Computed values

LAK on r²SCAN+rVV10 geometries gives 2H-MoS2 (P63/mmc) with Ru on 4.17% of the Mo sites (7.7×10²⁰ cm⁻³) (bulk layered crystal, periodic array of neutral dopants, at the undoped r2SCAN+rVV10 lattice, site symmetry mm2, no spin-orbit coupling) (remark: not checked against measurements; another form is close in energy, and other methods may prefer it; the valence band edge is ill-defined) a mean position above E$_v$ of the Ru d level in the conduction band of 1.21 eV, an offset from the valence band maximum to the low-energy edge of the ruthenium d resonance in the conduction band of 0.91 eV, an upper edge of the ruthenium d resonance in the conduction band with respect to the valence-band maximum of 1.39 eV, a fractional occupancy f of the Ru d resonance in the conduction band of 0.0 % and a Ru-projected weight of the Ru d resonance in the conduction band of 33 %.